When the reaction Rh(acac)3(g) + Al(C2H5)3(g) → RhAl(s) + 3 CH3CHO(g) + 6 C2H4(g) + 3 CO(g) (acac: acetylacetonate) is calculated with r²SCAN+rVV10//rev-vdW-DF2 (remark: this method missed its lab check, putting depositions too far uphill), the ZPE-uncorrected reaction energy (electronic energies only) is 7.69 eV, the Gibbs free energy of reaction at 200 °C and 1 bar partial pressure of each gas is -0.74 eV, the Gibbs free energy of reaction at 300 °C and 1 bar partial pressure of each gas is -2.32 eV and the Gibbs free energy of reaction at 400 °C and 1 bar partial pressure of each gas is -3.87 eV.
When a-SiOC with 9% C and no H, with a single Ca interstitial (+2 charge state, average over supercells) is calculated with r2SCAN meta-GGA (remark: the glass is a bond-switching model), the Q_Bader(Ca) at the saddle point of the migration path is 1.73 e, the total magnetic moment at the transition state of migration is 0 Bohr magnetons, the first-neighbor distance of Ca at the saddle point for migration is 2.27 Å and the deformation energy of the glass at the diffusion transition state is 1.51 eV.
We ran r²SCAN molecular dynamics on the recoil ejection of Mo from the surface of initially bare Mo(110), then modified (added H: 3.6 per nm²) (kick along the outward normal to the Mo atom, which has 10 Mo-Mo and 1 Mo-H bonds to the surface and lies 1.07 Å below the highest atom, 0.84 nm² cell at 0 K, one trajectory after a recoil of 8.206 eV) and found that its E_⊥(Mo) at t = 13.99 fs is 7.19 eV, its E_⊥(Mo) at t = 27.19 fs is 5.97 eV, its E_⊥(Mo) at t = 42.59 fs is 4.73 eV, its E_⊥(Mo) at t = 60.19 fs is 3.54 eV, its E_⊥(Mo) at t = 79.99 fs is 2.51 eV and its E_⊥(Mo) at t = 104.19 fs is 1.66 eV.
When an unsupported (010) nanosheet comprising 6 cationic layers of m-Hf0.5Zr0.5O2 (P21/c) (Hf planes alternating with Zr planes, HF coverage: 2 per 27 Å² cell on each face) is calculated with HSE06 on r²SCAN+rVV10 geometries (remark: not checked against measurements), the surface energy γ (mean of both faces, relative to the crystal and free HF at 0 K) is -0.84 J/m2, the relative energy (references: bulk monoclinic P21/c and free HF, 0 K) is -231.5 meV per cation and the reaction energy per HF taken up by the bare film (negative if exothermic) is -1.818 eV.
When an O atom (bonded to 2 Ga and 1 Zn; 3.03 Å from the defect) at an O vacancy (charge 0; the missing O was bonded to 1 In, 1 Ga and 1 Zn; nearest metals Zn at 1.7 Å, In at 2.0 Å, Ga at 2.6 Å, Zn at 3.2 Å and Ga at 3.6 Å) in a-InGaZnO (In:Ga:Zn = 1:3:2) is calculated with r2SCAN meta-GGA (remark: such values missed their lab check; a learned potential made the glass), the nuclear quadrupole coupling constant C_Q of ¹⁷O is 5.47 MHz and the η (EFG) is 0.45.
We ran r2SCAN meta-GGA on a molybdenum atom occupying a hafnium lattice site in monoclinic hafnium oxide (total spin moment of 1 μB in the -3 charge state and 0 μB in the -4 charge state, with a metastable structure in the -3 charge state) (remark: one charge is never the lowest (negative U); one charge would lose its carrier to a band; the host also self-traps holes; such values missed their lab check) and found that its free-to-bound emission linewidth at 0 K (hole capture in charge state -4) is 0.46 eV.
We ran r²SCAN+rVV10 on Pca2_1 ZrO2:Ca with 3.12% Ca on the cation sublattice and 1.56% compensating plus 3.12% uncompensated V_O on the O sublattice (fully relaxed, one Zr31CaO61 special quasirandom structure (SQS), single-domain, x_1 along the long axis and x_3 along P, with P referenced to fluorite) (remark: not checked against measurements) and found that its elastic stiffness C11 is 349 GPa, its elastic stiffness C22 is 360 GPa, its elastic stiffness C33 is 349 GPa, its elastic stiffness C23 is 122 GPa, its elastic stiffness C13 is 114 GPa and its elastic stiffness C12 is 143 GPa.
We ran RPBE on rescaled r²SCAN geometries on a freestanding 0.47-nm-thick (10-10)-oriented thin film of ruthenium (space group P63/mmc) (thickness 4 atomic layers, two Ru-terminated surfaces, each cut 0.78 Å above the underlying layer, T = 300 K, I ∥ [0001]) (remark: not checked against measurements) and found that its ballistic conductance per unit width for a Fermi level shift of -0.2 eV is 10.6 G₀/nm, its ballistic conductance per unit width for a Fermi level shift of -0.1 eV is 10.1 G₀/nm, its ballistic conductance per unit width for a Fermi level shift of +0.1 eV is 11.9 G₀/nm and its ballistic conductance per unit width for a Fermi level shift of +0.2 eV is 9.33 G₀/nm.
When an As atom (bonded to 3 H, and to Co of the surface) of intact adsorbed AsH3 on bare CoSi2(111), ending in a Si-Co-Si trilayer (coverage 0.91 per nm²) is calculated with r²SCAN on r²SCAN+rVV10 geometries, the Q_Bader of As (ground state) is 0.78 e, the Bader charge of As with the core hole (hole charge included) is 0.42 e and the gain in QTAIM electron population of the adsorbate due to the core hole (exaggerates the charge transfer) is 0.77.
We ran LAK on r²SCAN geometries on a Ga atom (bonded to 4 O; 2.62 Å from the defect) at interstitial H (charge -1; as a hydroxyl; nearest metals Ga at 2.4 Å, Ga at 2.5 Å, Ga at 2.5 Å, Ga at 2.6 Å and Ga at 2.9 Å) in amorphous form of Ga2O3 (remark: such values missed their lab check; a learned potential made the glass; metals trap two of the electrons, and in HSE06 such forms are almost never as stable as charge +1) and found that its C_Q(⁷¹Ga) is 21.5 MHz.
When the gas-phase ligand exchange Ir(EtCp)(chd) + AlH3 → IrH(chd) + AlH2(EtCp) (chd: 1,3-cyclohexadiene) is calculated with r²SCAN-D4//ωB97X-D3(BJ) (remark: not checked against measurements), the enthalpy of the singlet transition state for step 1 of 2 relative to the separated reactants at 298 K is 21.2 kJ mol⁻¹.
We ran HSE06 on r²SCAN geometries on a Zn atom (neighbours O at 1.91, 1.96, 2.02 and 2.18 Å; H at 1.74 Å; nearest metal Zn at 2.65 Å; 1.74 Å from the defect) at interstitial H (charge 0; as H on metal; nearest metals Zn at 1.7 Å, Zn at 2.2 Å, Zn at 2.6 Å, In at 2.6 Å and Zn at 2.6 Å) in a-In-Zn-O (cation ratio In:Zn = 1:5) (remark: a learned potential made the glass; this form is never the stable one in HSE06) and found that its s-orbital spin population in the atom's PAW sphere is 0.002 electrons, its p-projected spin density integrated over the atomic PAW sphere is 0.008 electrons and its d-projected spin population within the atomic PAW sphere is 0.051 electrons.
When the gas-phase dissociative ionization e⁻ + GaCl3(py) → GaCl3 + pyridine⁺ + 2 e⁻ (py: pyridine) is calculated with B2GP-PLYP-D3(BJ)//ωB97X-D3(BJ) (remark: not checked against measurements), the thermodynamic threshold (T = 0 K) is 10.72 eV.
We ran r2SCAN meta-GGA on sigma-5 (310)[001] symmetric tilt grain boundary in fcc Cu with Mo impurity (area per solute atom of 0.81 nm²) (remark: only its sign was checked against measurements) and found that its change in Griffith work of interfacial separation per solute atom (Rice-Wang, negative if embrittling), solute kept at the site where cleavage finds it is 1.15 eV and its segregation-induced change in ideal work of fracture per unit area, solute staying at its as-cleaved site is 0.23 J/m2.
When the polar Pca2₁ phase of Hf0.5Zr0.5O2 with 6.25 cat.% Ti (zero stress, single Hf15Zr15Ti2O64 SQS, homogeneous polarization switching via Pbcm, O ions crossing the cation planes) is calculated with r2SCAN meta-GGA (remark: not checked against measurements), the switching barrier E_b is 148.5 meV per formula unit, the end-point energy difference of the switching path (final minus initial) at fixed dopant arrangement is 0.5 meV per formula unit and the ferroelectric polarization P_s along c, half of the total reversal 2P_s is 70.5 μC/cm2.
We ran r²SCAN+rVV10 on Si(100)-(2×1):H (one H on each dimer atom) with 6.8 H per nm² replaced by I (surface unit cell of 1.18 nm²) and found that its average Bader charge, before surface modification, on surface Si atoms that receive 1 added I is 0.68 e, its avg. Bader partial charge, surface Si carrying 1 added I, after modification is 0.46 e, its avg. Si-Si back bond length, surface before modification, intact bonds, surface Si with 1 added I is 2.373 Å and its mean bond distance from surface Si carrying 1 added I to its back-bonded Si neighbors, intact bonds, after modification is 2.372 Å.
When a Ga atom (bonded to 4 O at 1.83 to 1.88 Å) in amorphous In-Ga oxide (In:Ga = 1:2) (defect-free, quenched sample 2) is calculated with HSE06 on r²SCAN geometries (remark: such values missed their lab check; a learned potential made the glass), the C_Q(⁷¹Ga) is 12.8 MHz.
We ran DFT-LDA on the 8-formula-unit SrTiO3 perovskite supercell with 4 Ca substituted for Sr (one quasi-random cell, (001) film clamped to the lattice of LaNiO3, space group Pm, pseudocubic axes a ≤ b, single domain at 0 K and fixed strain) (remark: the same calculation in r2SCAN+rVV10 missed its lab check; the perovskite cell's tilts and polarity may come from its cation order; for one orientation of the dopants; the cell is polar, so this may be a frozen ferroelectric's response; omits the quantum motion that keeps real SrTiO3 non-polar) and found that its orientationally averaged static dielectric constant is 73.3, its static k value in the film thickness direction is 54.6, its zero-frequency relative permittivity along a is 81.0, its static ε_r along b is 84.3 and its static k value in the c direction is 54.6.
When a 5-atom Ta cluster on monolayer 1T-HfS2 (lowest form found, unreacted with the surface) is calculated with rev-vdW-DF2 (remark: the same calculation in r2SCAN+rVV10 missed its lab check; rests on an intact structure that is metastable against reacting with the surface), the binding energy of one atom to the rest of the adsorbed cluster, relative to an isolated adatom (positive if bound) is 1.46 eV.
We ran HSE06 on r²SCAN geometries on an In atom (bonded to 5 O and 1 H; to 5 O without the defect; 2.34 Å from the defect) at an O vacancy holding one H (charge +1; as H on metal; the missing O was bonded to 3 In; nearest metals In at 2.3 Å, In at 2.7 Å, In at 2.8 Å, In at 2.8 Å and In at 3.6 Å) in amorphous form of In2O3 (remark: such values missed their lab check, which had only other elements; a learned potential made the glass) and found that its ¹¹⁵In quadrupolar coupling constant C_Q is 224 MHz.
When a C atom (bonded to 3 C and Ru; one of 2 alike) of intact adsorbed Ru(EtCp)2 on bare, unpassivated (-111) surface of the monoclinic polymorph of ZrO2 (at a coverage of 0.75/nm²) is calculated with r²SCAN ΔSCF on r²SCAN+rVV10 geometries (remark: its lab check passed, but had no case like this), the C 1s XPS peak position on a binding-energy scale zeroed at the adsorbate-free surface's vacuum level and calibrated with one measured line is 290.11 eV.
When gaseous BH2(CF3) (name: (trifluoromethyl)borane) is calculated with ωB97X-D3(BJ), the energy of zero-point vibrations is 0.941 eV, the min. harmonic vib. freq. is 122 cm^-1 and the highest harmonic vibrational frequency is 2762 cm^-1.
When an arsenic atom occupying a silicon lattice site complexed with an arsenic atom occupying a silicon lattice site in alpha-quartz silica (space group P3221) (charge +1, spin 1/2, about C1 symmetry, nucleus: O with 2 As at 1.68 to 2.00 Å, 2.0 Å from the atom with the most spin) is calculated with HSE06 hybrid DFT (remark: this charge is never the stable one), the a_iso(¹⁷O) is -147 MHz, the uniaxial hyperfine constant b of the oxygen-17 nucleus (A∥ = a + 2b) is -42.6 MHz, the ¹⁷O quadrupole coupling constant is -8.39 MHz, the quadrupole asymmetry parameter is 0.81, the net spin within the atom's Voronoi cell is 0.256 electrons and the s-orbital spin population in the atom's PAW sphere is 0.018 electrons.
When an In atom (bonded to 5 O; 3.50 Å from the defect) (the higher in coupling of 2 such) at interstitial H (charge -1; as H on metal; nearest metals Zn at 1.6 Å, Zn at 1.7 Å, In at 3.0 Å, Zn at 3.3 Å and In at 3.4 Å) in a-In-Zn-O (cation ratio In:Zn = 2:1) is calculated with HSE06 on r²SCAN geometries (remark: such values missed their lab check, which had only other elements; a learned potential made the glass; usually not the lowest form at this charge), the ¹¹⁵In quadrupolar coupling constant C_Q is 295 MHz.
When the CH3CO* + O* → CH2CO* + OH* step on the (111) surface of Ir is calculated with RPBE//rev-vdW-DF2 (remark: not checked against measurements), the reaction energy with each species adsorbed separately is 0.69 eV.
When the (111) coherent twin boundary in gallium phosphide (space group F-43m) (rotation-type twin, free-carrier density 2×10²⁰ h⁺/cm³) is calculated with LDA on r²SCAN geometries (remark: not checked against measurements), the fault energy per unit area is 16.8 mJ/m².
When scandium trialuminide (space group Pm-3m) (L1_2 phase, under uniaxial tensile stress along [100]) is calculated with r2SCAN meta-GGA (remark: not checked against measurements; in r2SCAN an instability sets in before the peak), the engineering strain at the peak of the tensile stress–strain curve is 30 %.
We ran DD-PBE0 on HSE06 geometries on Ge on N's site in wurtzite GaN (space group P63mc) (charge +2, spin 3/2, about C3v symmetry, nucleus: Ga with 4 N at 1.95 to 1.96 Å, 3.31 Å from the atom with the most spin) (remark: the isotropic part lacks core polarization) and found that its A_iso(⁶⁹Ga) is -6.68 MHz and its ⁶⁹Ga anisotropic hyperfine parameter b (A∥ = a + 2b) is 0.01 MHz.
We ran CCSD(T) with measured sublimation enthalpies and rev-vdW-DF2's formation energy of the solid on the reaction MoF6(g) + 7 SiH2Cl2(g) → MoSi2(s) + 7/2 SiCl4(g) + 3/2 SiF4(g) + 7 H2(g) and found that its enthalpy of reaction at 298 K is -11.27 eV.
When acid hydrolysis of the Si–N bond in the silicon nitride cluster model Si(NH2)2F-NHSiH3 by H3O⁺ in aqueous solution (2 extra explicit H2O, [etchant] = 1 M, associative pathway) is calculated with r²SCAN-D4/SMD//B3LYP-D4 (remark: this method missed its lab check; probably overstates the barrier, as another protonated group would leave first; another path, with a much lower barrier, may be taken instead; ωB97M-V's Si-N barriers are far below those from measured etch rates), the Gibbs free energy of activation ΔG‡ at 25 °C for the greatest climb from the reactants or any previously reached minimum is 30.9 kJ mol⁻¹ and the log10 of the Eyring rate constant per bond (s⁻¹) at 25 °C and 1 M etchant is 7.4.
When the gas-phase reaction GeCl3(OiPr) → GeCl2(OiPr) + Cl is calculated with PBE0-D3(BJ), the Ge-Cl bond length to the leaving ligand in the reactant is 2.126 Å, the Σ(Wiberg-Mayer bond orders) to the leaving ligand is 0.87, the relaxed force constant of the breaking bond is 259 N/m, the Bader charge of the leaving ligand in the reactant is -0.53 e and the vertical bond dissociation energy, electronic energy only is 385 kJ mol⁻¹.
We ran ωB97M-V//ωB97X-D3(BJ) on the reaction of MoO2I2 with HCOOH to form MoO2(HCOO)I and HI in the gas phase (remark: this method missed its lab check on activation energies) and found that its Δ‡H at 298 K (singlet PES, referenced to separated reactants) is 46.0 kJ mol⁻¹.